DFT results

tetragonal CSe2 (#136) (under an applied pressure of 3 GPa) was studied in r2SCAN+SOC, where its computed lowest direct bandgap equals 1.807 eV.
monoclinic Cd4Zn2S3Te3 (#8) was studied in HSE06 hybrid DFT, where its shortest S–neighbor distance in the first coordination shell equals 2.438 Å and its longest S bond length in the first coordination shell equals 2.592 Å.